DFT results

c-silicon, (In_{Si} + Pt_{Si}) complex, charge 0, spin 1/2, about Cs symmetry, nucleus: Pt with 3 Si at 2.32 to 2.34 Å and 1 In at 2.63 Å, part of the defect, 2.34 Å from the atom with the most spin by HSE06 hybrid DFT (remark: transition-metal guests' couplings missed their lab check; much of the isotropic part may be the PAW potential's error; the orbital term is left out, and may be large) → isotropic ¹⁹⁵Pt hyperfine coupling constant A_iso -303 MHz
wurtzite gallium nitride, Pt_{Ga} defect, charge +1, spin 1, about Cs symmetry, nucleus: Pt with 4 N at 1.99 to 2.11 Å, part of the defect and with the most spin by r²SCAN on HSE06 geometries (remark: transition-metal guests' couplings missed their lab check; the ground state is unsure; much of the isotropic part may be the PAW potential's error; the orbital term is left out, and may be large; in a test radical the isotropic part was over 25% off the all-electron value) → isotropic ¹⁹⁵Pt hyperfine coupling constant A_iso -721 MHz